First-principles data

| Crystal | Symmetry | Theory | Result | observed |
|---|---|---|---|---|
| Cu<sub>7</sub>Zn<sub>9</sub> | Pm-3m | r2SCAN | density 8.51 g/cm^3; signed distance to the hull of all other phases (positive above) 25 meV/atom; cohesive energy 2.63 eV atom⁻¹; Fermi-level density of states 0.21 per eV per atom | - |
| BaLaGaO4 | P212121 | r2SCAN | density 6.33 g/cm^3; signed distance to the hull of all other phases (positive above) -19 meV/atom; cohesive energy 5.87 eV atom⁻¹ | - |
| Ho<sub>2</sub>Co<sub>3</sub>Ga<sub>5</sub> | Ibam | r2SCAN | density 8.90 g/cm^3; signed distance to the hull of all other phases (positive above) 27 meV/atom; Fermi-level density of states 0.37 per eV per atom | - |
| MgNi4O8 | Imm2 | r²SCAN+U | density 4.88 g/cm^3; signed distance to the hull of all other phases (positive above) 89 meV/atom | - |
| In<sub>5</sub>Te | P-1 | r²SCAN+rVV10 | density 7.05 g/cm^3; cohesive energy 2.73 eV atom⁻¹; Fermi-level density of states 0.35 per eV per atom | - |
| TaRh<sub>2</sub> | Pnma | r2SCAN | density 14.17 g/cm^3; signed distance to the hull of all other phases (positive above) 12 meV/atom; cohesive energy 6.90 eV atom⁻¹; Fermi-level density of states 0.42 per eV per atom | - |
| Cu<sub>7</sub>Mn<sub>11</sub>O<sub>24</sub> | P1 | r²SCAN+U | density 5.42 g/cm^3; signed distance to the hull of all other phases (positive above) 24 meV/atom; Fermi-level density of states 0.06 per eV per atom | - |
| In<sub>3</sub>Se<sub>2</sub> | R-3m | r²SCAN+rVV10 | density 6.11 g/cm^3; signed distance to the hull of all other phases (positive above) 134 meV/atom; cohesive energy 3.06 eV atom⁻¹; Fermi-level density of states 0.33 per eV per atom | - |
| CdO | Fm-3m | r2SCAN | density 8.18 g/cm^3; signed distance to the hull of all other phases (positive above) -339 meV/atom; cohesive energy 3.21 eV atom⁻¹ | density 8.1 g/cm³ (298 K), cohesive energy 3.2 eV per atom (rocksalt) |
| Ag2ZnBr2Cl2 | Pmn21 | r²SCAN+rVV10 | density 4.68 g/cm^3; signed distance to the hull of all other phases (positive above) 54 meV/atom; cohesive energy 2.75 eV atom⁻¹ | - |
| Al<sub>4</sub>SiO<sub>7</sub> | Pmn2<sub>1</sub> | r2SCAN | density 2.62 g/cm^3; signed distance to the hull of all other phases (positive above) 300 meV/atom; cohesive energy 6.08 eV atom⁻¹ | - |
| Sr3Fe3TaSi2O14 | P321 | r²SCAN+U | density 4.79 g/cm^3; signed distance to the hull of all other phases (positive above) 10 meV/atom | - |
| BiCd4O(BO3)3 | Cm | r2SCAN | density 6.42 g/cm^3; signed distance to the hull of all other phases (positive above) 3 meV/atom; cohesive energy 4.84 eV atom⁻¹ | - |
| Al2Si2O7 | C2/c | r2SCAN | density 3.19 g/cm^3; signed distance to the hull of all other phases (positive above) 8 meV/atom; cohesive energy 6.44 eV atom⁻¹ | Al2Si2O7 (metakaolinite): density 2.6 g/cm³ (298 K) |
| Ag<sub>3</sub>Bi<sub>4</sub>O<sub>12</sub> | Im-3 | r²SCAN+rVV10 | density 8.16 g/cm^3; signed distance to the hull of all other phases (positive above) 43 meV/atom; cohesive energy 3.60 eV atom⁻¹; Fermi-level density of states 0.25 per eV per atom | - |
| Ti<sub>2</sub>NbSn | Cmcm | r2SCAN | density 7.09 g/cm^3; signed distance to the hull of all other phases (positive above) -52 meV/atom; cohesive energy 5.10 eV atom⁻¹; Fermi-level density of states 0.88 per eV per atom | - |
| Er<sub>2</sub>Sc<sub>3</sub>S<sub>6</sub> | C2/m | r2SCAN | density 4.93 g/cm^3; signed distance to the hull of all other phases (positive above) -2 meV/atom; Fermi-level density of states 0.42 per eV per atom | - |
| ScOsGe | P-62m | r2SCAN | density 10.61 g/cm^3; signed distance to the hull of all other phases (positive above) -60 meV/atom; cohesive energy 6.04 eV atom⁻¹; Fermi-level density of states 0.25 per eV per atom | - |
| Fe3B4 | Immm | r2SCAN | density 6.46 g/cm^3; signed distance to the hull of all other phases (positive above) 72 meV/atom; cohesive energy 5.69 eV atom⁻¹; Fermi-level density of states 0.26 per eV per atom | - |
| WMn<sub>2</sub>B<sub>4</sub> | Immm | r2SCAN | density 9.37 g/cm^3; signed distance to the hull of all other phases (positive above) 37 meV/atom; cohesive energy 5.99 eV atom⁻¹; Fermi-level density of states 0.29 per eV per atom | - |
| Li<sub>2</sub>Sr<sub>2</sub>Ge<sub>3</sub> | Cmcm | r²SCAN+rVV10 | density 4.18 g/cm^3; signed distance to the hull of all other phases (positive above) 16 meV/atom; cohesive energy 3.35 eV atom⁻¹; Fermi-level density of states 0.39 per eV per atom | - |
| CuBe<sub>2</sub>GaTe<sub>4</sub> | I-42m | r²SCAN+rVV10 | density 5.58 g/cm^3; signed distance to the hull of all other phases (positive above) 18 meV/atom; cohesive energy 3.49 eV atom⁻¹ | - |
| LiCaZn | C2/m | r2SCAN | density 2.67 g/cm^3; signed distance to the hull of all other phases (positive above) 18 meV/atom; cohesive energy 1.86 eV atom⁻¹; Fermi-level density of states 0.67 per eV per atom | - |
| CaAu3In3 | Pmmn | r2SCAN | density 10.12 g/cm^3; signed distance to the hull of all other phases (positive above) 9 meV/atom; cohesive energy 3.31 eV atom⁻¹; Fermi-level density of states 0.32 per eV per atom | - |
| CuMg<sub>2</sub>InS<sub>4</sub> | I-42m | r²SCAN+rVV10 | density 3.40 g/cm^3; signed distance to the hull of all other phases (positive above) 44 meV/atom; cohesive energy 3.96 eV atom⁻¹ | - |
| Cu<sub>3</sub>In<sub>3</sub>O<sub>8</sub> | P-1 | r²SCAN+rVV10 | density 6.30 g/cm^3; signed distance to the hull of all other phases (positive above) 222 meV/atom; cohesive energy 4.23 eV atom⁻¹ | - |
| HfGeO4 | I41/a | PBEsol | density 8.48 g/cm^3; signed distance to the hull of all other phases (positive above) -11 meV/atom | - |
| HgPt<sub>2</sub>S<sub>3</sub> | P-3m1 | r2SCAN | density 9.80 g/cm^3; signed distance to the hull of all other phases (positive above) -1 meV/atom; cohesive energy 3.89 eV atom⁻¹; Fermi-level density of states 0.10 per eV per atom | - |
| ordered Mg<sub>0.75</sub>Cd<sub>0.25</sub>Se | P-43m | r²SCAN+rVV10 | density 3.91 g/cm^3; signed distance to the hull of all other phases (positive above) 19 meV/atom; cohesive energy 3.47 eV atom⁻¹ | - |
| ScCuIn2 | I4/mmm | r2SCAN | density 7.24 g/cm^3; signed distance to the hull of all other phases (positive above) 11 meV/atom; cohesive energy 3.56 eV atom⁻¹; Fermi-level density of states 0.29 per eV per atom | - |
| LiCdBO<sub>3</sub> | P-1 | rev-vdW-DF2 | density 4.44 g/cm^3; signed distance to the hull of all other phases (positive above) -8 meV/atom | density 4.5 g/cm³ (α, triclinic) |
| Fe6Ga | R-3m | r2SCAN | density 8.07 g/cm^3; signed distance to the hull of all other phases (positive above) 5 meV/atom; cohesive energy 4.47 eV atom⁻¹; Fermi-level density of states 0.44 per eV per atom | - |